## Ge(110), with one H on each top Ge atom, etch step (*Ge)(*GeH)GeBr2 + HBr(g) → (*Ge)GeBr3 + *GeH2 (HBr breaking the Ge-Ge chain bond; once the site has reacted with 1 HBr), 1.36 nm² cell
r2SCAN+rVV10 results
remark: this method missed its lab check on barriers; other bonds change too
activation barrier (from the adsorbed state): 1.24 eV
transition-state energy (relative to the separated reactants): 1.00 eV
reverse barrier: 1.06 eV
overall barrier (largest rise from any state to a later one): 1.24 eV

## dimerized Si(100)-(2×1) with one terminal Si-Br bond per dimer atom, etch step (*Si)2SiBr2 + HCl(g) → (*Si)SiBr2Cl + *SiH (HCl breaking the Si-Si back bond; once the site has reacted with 1 Br2), 1.18 nm² cell
RPBE//r2SCAN+rVV10 results
remark: r2SCAN+rVV10 missed its lab check on barriers; a barrierless path may exist; a lower path may exist; includes the strain of a crowded layer; one ligand starts as a bridge to another atom
activation barrier (from the adsorbed state): 2.62 eV
transition-state energy (relative to the separated reactants): 2.64 eV
reverse barrier: 1.61 eV

## amorphous-phase GeSe2, reaction Ge-Se + H2S → Ge-SH + H-Se of one molecule with one Ge-Se bond, at one 2.39 Å bond picked as typical, with the attacked Ge bonded to 4 Se, and the leaving Se to 1 Se and 1 Ge at an angle of 102° to the bond
PBE0-D3(BJ) on r2SCAN+rVV10 geometries results
remark: barely checked against measurements; a learned potential made the glass; probably about 0.2 eV too low, to judge by coupled cluster on molecules; the highest of 3 saddles
activation barrier (from the molecule's lowest state beside the bond): 0.73 eV

## OH-terminated α-cristobalite SiO2(101) with 4.9 OH nm⁻² as single silanols, reaction O-H* + SiHMe3 → O-SiMe3* + H2 (first ligand exchange), 1.63 nm² cell
HSE06-D3(BJ)//r2SCAN+rVV10 results
remark: r2SCAN+rVV10 missed its lab check on barriers
activation barrier (from the adsorbed state): 1.72 eV
transition-state energy (relative to the separated reactants): 1.22 eV
reverse barrier (from the adsorbed products): 2.65 eV
overall barrier (largest rise from any state to a later one, desorption included): 1.72 eV

## otherwise H-covered Si(110), reaction SnCl3* + H* → SnCl2* + HCl(g) (elimination from an adsorbed fragment; the group's Cl leaves with the other site's H, and its Sn atom bonds to that site) at two bonded surface atoms (Ge-SnCl3 and Ge-H), 1.25 nm² cell
rev-vdW-DF2//r2SCAN+rVV10 results
remark: not checked against measurements; no saddle was found
activation barrier: 1.92 eV
overall barrier (largest rise from any state to a later one, desorption included): 1.92 eV

## otherwise H-capped (11-20) surface of the 4H polytype of SiC, reaction GeH4(g) → GeH3* + H* (dissociative adsorption; GeH3 goes to the C atom and H to the Si atom) at two bonded surface atoms (bare Si and bare C), 1.07 nm² cell
RPBE//r2SCAN+rVV10 results
remark: r2SCAN+rVV10 missed its lab check on barriers
activation barrier (from the adsorbed state): 0.34 eV
transition-state energy (relative to the separated reactants): 0.47 eV
reverse barrier: 2.06 eV
overall barrier (largest rise from any state to a later one): 0.47 eV

## β-Si3N4(10-10) with 4.5 NH2 and 4.5 NH per nm², etch step (*N)2SiF2 + HF(g) → (*N)SiF3 + *NH (HF breaking the Si-N back bond, with a neighbouring group of the surface as the proton's relay; once the site has reacted with 1 HF), 1.32 nm² cell
r2SCAN+rVV10 results
remark: this method missed its lab check on barriers
activation barrier (from the adsorbed state): 1.49 eV
transition-state energy (relative to the separated reactants): 0.56 eV
reverse barrier: 1.68 eV

## GaN(0001), 3/4 OH- and 1/4 H2O-terminated at the surface Ga atoms, reaction O-H* + WF6 → O-WF5* + HF (first ligand exchange), 1.05 nm² cell
rev-vdW-DF2//r2SCAN+rVV10 results
remark: r2SCAN+rVV10 missed its lab check on barriers; a higher saddle may lie on the way; other bonds change too; the polar slab has an unscreened field
activation barrier (from the adsorbed state): 1.05 eV
transition-state energy (relative to the separated reactants): -0.29 eV
reverse barrier (from an intermediate): 1.08 eV
overall barrier (largest rise from any state to a later one, desorption included): 1.05 eV

## β-ZrF4(100) with one added ZrF4 unit, ligand transfer F* + AlCl3 → Cl* + AlFCl2, which hands Cl to the added Zr atom (originally bonded to 6 F), 1.54 nm² cell
ωB97M-V//r2SCAN+rVV10 results
remark: r2SCAN+rVV10 missed its lab check on barriers; a lower path may exist
activation barrier (from the adsorbed state): 0.85 eV
transition-state energy (relative to the separated reactants): -1.12 eV
reverse barrier (from the adsorbed products): 0.12 eV
overall barrier (largest rise from any state to a later one, desorption included): 2.06 eV

## InF3 (01-12), ligand transfer F* + BCl3 → Cl* + BFCl2, which hands Cl to a top In atom (originally bonded to 6 F; already with 2 Cl in place of as many F), 1.17 nm² cell
rev-vdW-DF2//r2SCAN+rVV10 results
remark: r2SCAN+rVV10 missed its lab check on barriers; the saddle may be that of another motion
activation barrier (from the adsorbed state): 0.80 eV
transition-state energy (relative to the separated reactants): -0.28 eV
reverse barrier (from the adsorbed state): 1.06 eV

## hydroxylated α-Al2O3(0001) slab carrying 15.3 bridging OH groups per square nanometre, reaction O-Ta(NMe2)4* + H2O → O-Ta(NMe2)3(OH)* + HNMe2 (co-reactant's ligand exchange; following O-H* + Ta(NMe2)5 → O-Ta(NMe2)4* + HNMe2; the grafted Ta is bonded to one O of the surface), 1.37 nm² cell
HSE06-D3(BJ)//r2SCAN+rVV10 results
remark: r2SCAN+rVV10 missed its lab check on barriers; a higher saddle may lie on the way
activation barrier (from the adsorbed state): 0.78 eV
transition-state energy (relative to the separated reactants): 0.16 eV
reverse barrier (from the adsorbed products): 1.32 eV

## unmodified (-111) face of monoclinic-phase ZrO2, etch step *ZrF + HF(g) → *ZrF-F + H (on 1 O), where F is shared with Zr (HF splitting its H-F bond; once the site has reacted with 1 HF), 1.33 nm² cell
HSE06-D3(BJ)//r2SCAN+rVV10 results
remark: not checked against measurements; a higher saddle may lie on the way; the saddle covers only a later part of the step
activation barrier (from the start of the path): 0.13 eV
transition-state energy (relative to the separated reactants): -1.38 eV
overall barrier (largest rise from any state to a later one): 0.13 eV

## clean InAs(001)-β2(2×4), reaction CCl4(g) → CCl3* + Cl* (dissociative adsorption; CCl3 goes to the As atom and Cl to the In atom) at a threefold atom at the trench's edge and the dimer atom that it bears (bare In and bare As), 2.96 nm² cell
rev-vdW-DF2//r2SCAN+rVV10 results
remark: r2SCAN+rVV10 missed its lab check on barriers; its electronic state is in doubt
activation barrier (from the adsorbed state): 0.48 eV
transition-state energy (relative to the separated reactants): 0.04 eV
reverse barrier: 1.92 eV
overall barrier (largest rise from any state to a later one): 0.48 eV

## hydroxylated (001) surface of anatase TiO2, bearing 4.7 terminal OH groups per square nanometre, reaction O-H* + Ti(C5Me5)(OMe)3 → O-Ti(C5Me5)(OMe)2* + MeOH (first ligand exchange), 1.28 nm² cell
HSE06-D3(BJ)//r2SCAN+rVV10 results
remark: r2SCAN+rVV10 missed its lab check on barriers; a lower path may exist
activation barrier (from the adsorbed state): 0.54 eV
transition-state energy (relative to the separated reactants): -1.00 eV
reverse barrier (from the adsorbed products): 0.14 eV
overall barrier (largest rise from any state to a later one, desorption included): 0.83 eV

## adsorbate-free amorphous HfO2, ligand transfer O* + BF3 → O-BF2* + F*, which hands F to a top Hf atom (originally bonded to 5 O), 1.19 nm² cell
r2SCAN+rVV10 results
remark: not checked against measurements; no saddle was found; one patch of a glass that a learned potential made; the barrier from the intact adsorbed state is unknown
activation barrier (from the start of the path): 0.00 eV

## clean GaAs(110) surface, reaction CCl4(g) → CCl3* + Cl* (dissociative adsorption; CCl3 goes to the As atom and Cl to the Ga atom) at two top atoms that face each other across a trough (bare Ga and bare As), 1.35 nm² cell
r2SCAN+rVV10 results
remark: this method missed its lab check on barriers; its electronic state is in doubt; the path was followed in a higher electronic state
activation barrier (from the adsorbed state): 0.39 eV
transition-state energy (relative to the separated reactants): -0.06 eV
reverse barrier: 1.46 eV
overall barrier (largest rise from any state to a later one): 0.39 eV